Computed values

With DFT-PBEsol, we obtain for ZrCu2Si2 in I4/mmm a density of states within about 0.2 eV of the Fermi energy of 0.254 states/eV per atom, an arithmetic mean of the Voigt and Reuss shear moduli of 75.84 GPa, a Young's modulus E in the Hill approximation of 196.2 GPa, an elastic constant C11 of 242.5 GPa, an elastic constant C12 of 105.2 GPa and an elastic constant C13 of 117.9 GPa.
With DFT-PBEsol, we obtain for the (010) surface of TiPtSi2 in Pmn21 (11.1 Å film) a density of states within about 0.2 eV of the Fermi energy of 0.752 states/eV per atom.
Calculations on the (001) face of Mo₂WO₆ in P4₂/mnm (16.2 Å film) with TASK yield a density of states within about 0.2 eV of the Fermi energy of 0.168 states/eV per atom.
Calculations on the (010) face of AlPtLu in Pnma (8.7 Å film) with DFT-PBEsol yield a density of states within about 0.2 eV of the Fermi energy of 0.582 states/eV per atom.